First-principles data

Compound	Space group	Case	Functional	Result
V2PtN	P63/mmc	-	r²SCAN+DMFT at 600 K with a fixed double counting, paramagnetic	PM-state E_gap (DMFT) 0.0 eV; DFT+DMFT mass enhancement factor 1.20; DMFT-calculated electronic heat capacity coefficient per f.u. 7.5 mJ/(mol K²); maximum instantaneous local moment along a single axis (DMFT) 1.79 Bohr magnetons; largest PM-state long-lived site magnetic moment along one axis calculated with DMFT 0.13 Bohr magnetons
ordered Mg0.25Zn0.75O	Cm	-	DFT-r2SCAN	theoretical density 5.00 g cm⁻³; E_compound − E_competing phases 25 meV atom⁻¹; cohesive energy per atom 4.13 eV/atom
Al8SiO14	Pmc21	-	DFT-HSE06	computed E_gap 5.12 eV
Ni2Ge (dinickel germanide)	P63/mmc	(10-13) facet, non-spin-polarized	DFT-r2SCAN	surface energy per unit area 1.57 J/m^2